Calculated properties

formula & symmetry & system & method & remark & result \\
\hline
Sc$_{5}$GeSe$_{5}$ & C2/m, no. 12 & - & DFT (r2SCAN) & - & volume 22.1 Å³/atom \\
Ga$_{2}$Ti$_{7}$O$_{6}$ & C2/m, no. 12 & Al as a dilute alloying solute & DFT (r2SCAN) & it replaces Ga & heat of solution at saturation 0.75 eV; change of volume 0.8 Å³ per solute atom \\
CaPdBN & P4/nmm, no. 129 & (001) facet, outermost layer CaN, subsurface B & DFT (r2SCAN) & - & surface energy 0.92 J/m2 \\
Ca4GeN4 & P21/c & N vacancy, site 4e at 0.09 0.75 0.51, in the growth that favours it most & r²SCAN with HSE06 band edges & further charges may be stable & formation energy with Fermi level in mid gap 0.16 eV \\
Y$_{2}$CoC & Immm, no. 71 & (001) facet, outermost layer Y, subsurface CoC & r²SCAN+rVV10 & - & cleavage energy 120.6 meV/Å²; tensile surface stress averaged over directions 0.3 N/m \\
β-Ga$_{2}$O$_{3}$ & - & vacancy-assisted diffusion of substitutional Sc on Ga sites, triply negative & hybrid DFT (HSE06) & r2SCAN's barrier changed by -0.47 eV from the smaller supercell to the larger, so it may not be converged in the cell's size & migration barrier (along [0 1 0]) 1.92 eV; top of the highest hop in which the guest moves 1.92 eV \\
SrMg$_{2}$InGe & I4mm, no. 107 & (001) facet, outermost layer Sr, subsurface Ge & DFT (r2SCAN) & - & work function 2.03 eV \\
Si2ON2 & Cmc21 & interstitial Cr & hybrid DFT (HSE06) & further charges may be stable & zero phonon line (electron capture at charge +2) 4.47 eV; relaxation energy (electron capture at charge +2) 1.48 eV; mean phonon energy (electron capture at charge +2) 64 meV; lower bound on the Huang Rhys factor (electron capture at charge +2) 23.2; classical barrier to nonradiative capture (electron capture at charge +2) 1.52 eV; emission peak if radiative (electron capture at charge +2) 3.00 eV \\